formula & symmetry & theory & net magnetization per magnetic atom after relaxation of the spin directions [μB] \\
\hline
cubic perovskite KMnF$_3$ & - & r2SCAN+U & 0.00 \\
NaMoO$_2$ & R$\bar{3}$m & r2SCAN+U & 0.00 \\